Computed values

At the DD-r²SCAN level, a defect pair of Ag on the Zn site and Ga on the Zn site (Ag_Zn–Ga_Zn) in wurtzite ZnO in P63mc (lowest formation energy configuration for each q) (remark: not checked against measurements) shows a defect relaxation volume for q = 0 of 6.9 Å^3, a slope of the defect formation energy versus biaxial strain in the (001) plane (tensile positive) for charge state 0 of -73 meV/%, a strain derivative of the defect formation energy for uniaxial stress along [100] (tensile strain positive), charge state 0, minimum over defect orientations of -27 meV/% and a strain derivative of the defect formation energy for uniaxial stress along [100] (tensile strain positive), charge state 0, maximum over defect orientations of -16 meV/%.
At the DFT-PBEsol level, a Ru interstitial (Ru_i) in cubic Y2O3 in Ia-3 (lowest-energy structure on the migration pathway) (remark: not checked against measurements) shows a relaxation volume (charge state +2, electron reservoir at the VBM) of 6.6 Å^3 and a ΔV_rel (q = +2, E_F = E_C) of 14.8 Å^3.
According to DFT-HSE06, a defect pair of Te on the As site and a Ga vacancy (Te_As–V_Ga) in CuAu-type InGaAs2 (chemically ordered alloy, most stable configuration at every charge state) (remark: not checked against measurements) has a relaxation volume (charge state -2, electron reservoir at the VBM) of -4.3 Å^3, a ΔV_rel (q = -2, E_F = E_C) of -37.6 Å^3, a slope of defect formation energy vs. (001) biaxial tensile strain, charge state -2, Fermi level at VBM of 59 meV/%, a formation energy change per unit tensile strain under uniaxial stress along [100] (tetragonal axes), lowest value over orientations, q = -2, E_F at the valence band maximum of 28 meV/% and an upper limit over orientations of the formation energy vs. tensile strain slope, [100] uniaxial stress in the tetragonal setting, charge -2, Fermi energy at the valence band edge of 30 meV/%.
According to DFT-HSE06, Hf on Al's site next to Zr on Al's site in α-Al2O3 in R-3c (in its lowest form at each charge) (remark: not checked against measurements) has a relaxation volume (charge state -1, electron reservoir at the VBM) of 25.9 Å^3 and a ΔV_rel (q = -1, E_F = E_C) of 17.7 Å^3.
According to DFT-HSE06, a defect pair of Ga on the Mg site and N on the O site (Ga_Mg–N_O) in MgO in Fm-3m (lowest formation energy configuration for each q) (remark: not checked against measurements) has a relaxation volume (charge state +1, electron reservoir at the VBM) of 2.2 Å^3 and a ΔV_rel (q = +1, E_F = E_C) of 12.5 Å^3.
According to DD-r²SCAN, a defect pair of Sc on the Hf site and Y on the Hf site (Sc_Hf–Y_Hf) in monoclinic HfO2 (lowest formation energy configuration for each q) (remark: not checked against measurements) has a defect relaxation volume for q = 0 of 8.7 Å^3, a slope of the defect formation energy versus biaxial strain in the (001) plane (tensile positive) for charge state 0 of -140 meV/% and a strain derivative of the defect formation energy under uniaxial tension along [100], charge state 0 of -85 meV/%.
According to DFT-r2SCAN, a H interstitial (H_i) in Ti3SiC2 in P63/mmc (another low-energy site, H coordinated by 3 Ti, 3 Si and 1 C, 2.03 Å from the nearest ideal Si site) (remark: rough, from a coarse k-mesh) has a relaxation volume ΔV_rel of 0.8 Å^3.
According to DFT-HSE06, a defect pair of Mg on the Hf site and W on the Hf site (Mg_Hf–W_Hf) in HfZrO4 in Pc (chemically ordered alloy, most stable configuration at every charge state) (remark: not checked against measurements) has a relaxation volume (charge state -1, electron reservoir at the VBM) of -3.0 Å^3 and a ΔV_rel (q = -1, E_F = E_C) of -4.7 Å^3.
At the DFT-r2SCAN level, a defect pair of a substitutional In dopant and a substitutional S dopant (In_Si–S_Si) in c-Si (lowest formation energy configuration for each q) shows a relaxation volume (charge state +1, electron reservoir at the VBM) of 10.7 Å^3, a ΔV_rel (q = +1, E_F = E_C) of 7.9 Å^3, a slope of defect formation energy vs. (001) biaxial tensile strain, charge state +1, Fermi level at VBM of -82 meV/%, a lowest slope of formation energy vs. tensile strain among defect orientations, uniaxial stress along [110], charge +1, Fermi level at the valence band maximum of -41 meV/% and an upper limit over orientations of the formation energy vs. tensile strain slope, uniaxial stress along [110], charge +1, Fermi energy at the valence band edge of -36 meV/%.
According to DFT-r2SCAN, a S interstitial (S_i) in cuprite (Cu2O) (lowest-energy structure on the migration pathway) (remark: a rival form or path lies close; depends on the cell's size; not checked against measurements) has a defect relaxation volume for q = 0 of 18.7 Å^3.
According to DD-r²SCAN, N on O's site next to N on O's site in ZrSiO4 in I41/amd (in its lowest form at each charge) (remark: not checked against measurements) has a defect relaxation volume for q = 0 of 1.7 Å^3, a slope of the defect formation energy versus biaxial strain in the (001) plane (tensile positive) for charge state 0 of 32 meV/%, a strain derivative of the defect formation energy for uniaxial stress along [100] (tensile strain positive), charge state 0, minimum over defect orientations of -13 meV/% and a strain derivative of the defect formation energy for uniaxial stress along [100] (tensile strain positive), charge state 0, maximum over defect orientations of 44 meV/%.
According to DFT-PBEsol, a defect pair of F on the O site and an O vacancy (F_O–V_O) in bixbyite Sc2O3 (lowest-energy structure on the migration pathway) (remark: the pair may not be bound; a rival form or path lies close; not checked against measurements) has a relaxation volume (charge state +3, electron reservoir at the VBM) of 5.4 Å^3 and a ΔV_rel (q = +3, E_F = E_C) of 8.3 Å^3.
According to DFT-HSE06, a defect pair of a substitutional Ga dopant and a H interstitial (Ga_Ge–H_i) in diamond-cubic Ge in Fd-3m (lowest formation energy configuration for each q) has a defect relaxation volume for q = 0 of 11.5 Å^3, a slope of the defect formation energy versus biaxial strain in the (001) plane (tensile positive) for charge state 0 of -68 meV/%, a strain derivative of the defect formation energy for uniaxial stress along [110] (tensile strain positive), charge state 0, minimum over defect orientations of -43 meV/% and a strain derivative of the defect formation energy for uniaxial stress along [110] (tensile strain positive), charge state 0, maximum over defect orientations of -23 meV/%.
According to DFT-r2SCAN, Fe on In's site in zinc-blende InP in F-43m (in its lowest form at each charge) has a relaxation volume (charge state -1, electron reservoir at the VBM) of -13.9 Å^3, a ΔV_rel (q = -1, E_F = E_C) of -27.6 Å^3, a slope of defect formation energy vs. (001) biaxial tensile strain, charge state -1, Fermi level at VBM of 54 meV/% and a dE_f/dε (uniaxial stress ∥ [110], tensile ε > 0, q = -1, E_F = E_VBM) of 27 meV/%.
According to HSEsol, a defect pair of Be on the Si site and Be on the Si site (Be_Si–Be_Si) in 4H-SiC (lowest formation energy configuration for each q) (remark: the pair may not be bound; not checked against measurements) has a relaxation volume (charge state -2, electron reservoir at the VBM) of -0.7 Å^3, a ΔV_rel (q = -2, E_F = E_C) of -1.5 Å^3, a slope of defect formation energy vs. (001) biaxial tensile strain, charge state -2, Fermi level at VBM of 128 meV/%, a lowest slope of formation energy vs. tensile strain among defect orientations, uniaxial stress along [100], charge -2, Fermi level at the valence band maximum of 11 meV/% and an upper limit over orientations of the formation energy vs. tensile strain slope, uniaxial stress along [100], charge -2, Fermi energy at the valence band edge of 116 meV/%.
According to DFT-r2SCAN, Fe on the Hf site (Fe_Hf) in hafnon (HfSiO4) (lowest formation energy configuration for each q) (remark: the spin is unsure; not checked against measurements) has a defect relaxation volume for q = 0 of -2.7 Å^3.